Simulation summary

We ran r2SCAN meta-GGA on an O atom (bonded to 2 In and 2 Ga; 3.51 Å from the defect) at an O vacancy with two H 2.1 and 4.1 Å away (charge +2; as one H on metal and a hydroxyl; the missing O was bonded to 1 In and 2 Ga; the metals nearest to the vacant site are Ga at 2.4 Å, In at 2.5 Å, Ga at 2.6 Å, In at 3.2 Å and In at 3.3 Å) in a-InGaZnO (In:Ga:Zn = 3:2:1) (remark: such values missed their lab check; a learned potential made the glass) and found that its ¹⁷O quadrupolar coupling constant C_Q is -2.91 MHz and its EFG asymmetry parameter η is 0.15.
When an O atom (in C4H10O3P; bonded to P, and to Mo of the surface; accepting an H bond from O) of reacted BuPO3H2 (split into C4H10O3P (on Mo) and H (on O)) on Mo(110), with half a layer of O in threefold hollows (2×1) (coverage 0.55 per nm²) is calculated with r2SCAN ΔSCF on r2SCAN+rVV10 geometries (remark: not checked against measurements; other products may be lower), the core-level O 1s binding-energy shift (relative to O bonded to P in gaseous BuPO3H2, after adding the adsorbate-free surface's work function) is -0.09 eV, the initial-state part of the O 1s shift (relative to O bonded to P in gaseous BuPO3H2, after adding the adsorbate-free surface's work function) is 2.57 eV and the final-state (screening) part of the O 1s shift (relative to O bonded to P in gaseous BuPO3H2, after adding the adsorbate-free surface's work function) is -2.66 eV.
We ran DD-PBE0 on HSE06 geometries on the silicon-vacancy pair (Si_Hf–V_O) in ferroelectric orthorhombic HfO2 (charge -1, spin 1/2, on the O site with 3 Hf at a mean 2.10 Å, about C1 symmetry, nucleus: O with 3 Hf at 2.02 to 2.09 Å, 3.05 Å from the atom with the most spin) (remark: the electron may be partly the host's own) and found that its isotropic ¹⁷O hyperfine constant A_iso is -13.0 MHz, its ¹⁷O anisotropic HFCC A_aniso (A∥ = A_iso + 2A_aniso) is -1.47 MHz and its local spin population from Voronoi analysis is 0.024 electrons.
When GaP (F-43m) with Ge replacing 3.12% of the Ga atoms (7.7×10²⁰ cm⁻³) (periodic neutral impurities, r2SCAN lattice of the undoped host, spin-orbit coupling neglected) is calculated with TASK on r2SCAN geometries (remark: not checked against measurements; its carriers are neither clearly free nor bound; the conduction band edge is ill-defined), the ΔE on doping of the lowest split CBM level (minority spin) is -0.157 eV, the spectral weight of the lowest level of the split conduction band edge (minority spin) is 49 %, the ΔE on doping, 2nd-lowest split CBM level (minority spin) is 0.032 eV, the spectral weight of the second-lowest minority-spin level derived from the conduction-band edge is 38 %, the shift upon doping of the third-lowest split CB-edge level, spin-minority is 0.225 eV and the spectral weight of level 3 (third-lowest in energy) of the split conduction band edge, minority spin is 10 %.
We ran PBEsol on HSE06 geometries on Ag on Zn's site next to a vacancy of O in wurtzite ZnO in P63mc (charge 0, spin 1/2, about Cs symmetry, nucleus: O with 4 Zn at 1.94 to 2.01 Å, 4.06 Å from the atom with the most spin, mean of 2 alike) (remark: this charge is never the stable one) and found that its isotropic ¹⁷O hyperfine constant A_iso is -9.64 MHz, its ¹⁷O anisotropic HFCC A_aniso (A∥ = A_iso + 2A_aniso) is -3.93 MHz, its quadrupolar coupling constant χ of oxygen-17 is -0.74 MHz and its local spin population from Voronoi analysis is 0.026 electrons.
We ran ωB97M-V//r2SCAN+rVV10 on CO adsorbed on bare GaP(110) (coverage 0.80 per nm², intact) (remark: the same calculation in r2SCAN+rVV10 missed its lab check) and found that its E_ads (negative for stable adsorption) is -0.38 eV.
When the band of the O-H stretch of OH bonded to Hf (the highest in wavenumber of 3 such; one mode per cell) at the reacting site before the step Hf-O-H* + AlMe3 → Hf-O-AlMe2* + CH4 (earlier: HfCl4 binds at O-H and loses Cl as HCl, then H2O replaces the grafted group's Cl with OH, releasing HCl (three times)) on alpha-cristobalite SiO2 (101) surface carrying 4.9 × 10¹⁴ single silanols/cm² (cell area 1.6 nm²) is calculated with DFT (PBEsol) (remark: not checked against measurements; rough, from few k-points), the absolute IR intensity A per cell (E ∥ surface, both directions summed) is 78 km/mol.
We ran DD-r2SCAN on the boron-magnesium pair (B_Si–Mg_Si) in 4H-SiC in P6_3mc (both on k sites of Si, spin moment 1 μB in charge state -2 and 0 μB in charge state -3, metastable in charge state -3) (remark: the pair isn't bound at some charges; such barriers missed their lab check, and real ones can be far lower) and found that its classical electron-capture energy barrier from the crossing of the configuration-coordinate curves, initial charge -2 is 0.30 eV, its non-radiative electron-capture barrier by Marcus theory, starting from charge state -2 is 0.33 eV and its Marcus-theory energy barrier to hole capture, initial charge -3 is 1.96 eV.
We ran rev-vdW-DF2 on the reaction CH4* → CH3* + H* on Si-terminated CoSi2(111) precovered with 5.4 CH3 per nm² (1.12 nm² cell) (remark: this method missed its lab check on clean surfaces' barriers; the surface itself rearranges) and found that its activation barrier relative to the adsorbed reactant is 1.38 eV, its ETS − E(gas-phase reactant) is 1.22 eV and its transition-state destabilisation relative to the clean surface, both energies referenced to the gas (positive = less stable) is 0.07 eV.
When the aqueous cleavage of the Si-Ge bond of Si(OH)2-Ge on an edge of a ten-atom cage cut from silicon and capped with H, as on a (100) face, with Si elsewhere (a cluster model of SiGe) by F⁻ (3 further explicit waters, etchant at 1 mol/L, associative path) is calculated with ωB97M-V/C-PCM//B3LYP-D4 (remark: this method missed its lab check; ωB97M-V's barriers for Ge and SiGe are far above those from measured etch rates), the activation free energy at 25 °C (largest rise from the reactants or any earlier minimum) is 28.1 kJ/mol and the common logarithm of the transition-state theory (TST) rate per bond per second in 1 molar etchant at 25 °C is 7.9.
When a NH-decorated S vacancy near the interface of amorphous Al2O3 on a MoS2 monolayer (defect depth 1.5 Å from interface 1, host monolayer MoS2) is calculated with HSE06+D3(BJ) (remark: one site in one model; not checked against measurements), the NH binding energy (positive = bound) vs. the free radical, charge state 0 before and after is 6.56 eV, the binding energy (positive if bound) relative to a free NH radical (Fermi level at mid-gap of monolayer MoS2) is 6.56 eV and the binding energy (positive if bound) relative to a free NH radical (Fermi level at the CBM of monolayer MoS2) is 5.77 eV.
When an O atom (bonded to 1 In and 2 Ga; 1.69 Å from the defect) at interstitial H (charge +1; as a hydroxyl; nearest metals Ga at 2.3 Å, In at 2.6 Å, In at 2.6 Å, Ga at 2.7 Å and Ga at 2.7 Å) in amorphous oxide of In and Ga in the atomic ratio 1:2 is calculated with r2SCAN meta-GGA (remark: such values missed their lab check; a learned potential made the glass), the ¹⁷O quadrupolar coupling constant C_Q is 3.82 MHz and the EFG asymmetry parameter η is 0.40.
When the band of the bend of CH bonded to two C and Co (mixed with the C-C stretch of CH bonded to two C and Co; the highest in wavenumber of 6 such; 2 modes per cell) at the reacting site after the step CoCp(CO)2 → Co(C5H5)(CO)* + CO* on clean Ru(0001) (cell area 1.0 nm²) is calculated with r2SCAN+rVV10 (remark: such values missed their lab check in r2SCAN+rVV10; the product may have lower forms), the mean harmonic wavenumber weighted by IR intensity is 1437 cm-1 and the harmonic frequency of the deuterated isotopologue (D replacing H) is 1319 cm-1.
When an Mo atom added to borophosphosilicate glass (3 B : 2 P : 14 Si) (q = 0, mean over supercells) is calculated with r2SCAN meta-GGA (remark: the glass is a bond-switching model), the atoms-in-molecules charge of Mo at the migration TS is 1.72 e, the net spin moment at the migration saddle point is 0.0 μB, the d_min(Mo–X), X = any atom, migration saddle point is 1.67 angstrom and the strain energy of the amorphous host at the migration saddle point is 11.80 eV.
When cleavage on the (10-10) plane of Ti2AlN in P63/mmc (MAX-phase structure, a corrugated cut whose sides interlock by 0.86 Å, with Al outermost on both sides) is calculated with PBEsol on rescaled r2SCAN geometries (remark: not checked against measurements; this cut was chosen for its relaxed work, and a flat one may break fewer bonds), the unrelaxed work of separation (both surfaces combined) is 4.30 J/m2 and the ideal cleavage strength (rigid separation, estimated at the opening where the r2SCAN stress peaks) is 31.2 GPa.
When regular Si–O bond near the interface between amorphous SiO2 and amorphous Al2O3 on top of it (0.4 Å into the amorphous Al2O3 from interface 1, total charge 0, reaction: Si-O + HF → Si-F + H-O) is calculated with HISS + transition-state theory with a kT/h prefactor (remark: one path at one site in one model; an end point may not be fully relaxed; not checked against measurements), the decadic logarithm of the ZPVE-corrected rate constant of the reverse reaction in s⁻¹ at 125 °C is 2.2 and the decadic logarithm of the ZPVE-corrected rate constant of the reverse reaction in s⁻¹ at 400 °C is 6.8.